Computed values

According to vdW-DF-C09, Hf2ZrSSe5 [P3m1] (biaxially strained by +1.6% in the (0001) plane, cell otherwise fixed) has an energy relative to the unstrained cell of 5.905 meV/atom and a mean in-plane stress, positive in tension of 2.314 GPa. At the EAM (force field) level, PdNi2 [C2/c] (biaxially strained by +1.6% in the (010) plane) shows an energy relative to the unstrained cell of 4.788 meV/atom and a mean in-plane stress, positive in tension of 3.753 GPa. At the MACE-MPA-0+D3(BJ) (machine-learned potential) level, 2H-tungsten diselenide [P6_3/mmc] (under uniaxial strain of -0.8% in the [1-100] direction) shows an energy relative to the unstrained cell of 0.781 meV/atom and a uniaxial stress, positive in tension of -1.536 GPa. At the LDA level, In2GaAsSb2 [Pmn2_1] (under uniaxial strain of +1.2% in the [100] direction) shows an energy relative to the unstrained cell of 0.976 meV/atom and a uniaxial stress, positive in tension of 0.868 GPa.